First-principles data

We ran HSE06 on Fr2NaLiSe2 (space group P-4m2) (-3% uniaxial strain along [100]) and found that its volume is 32.6 Å³ per atom.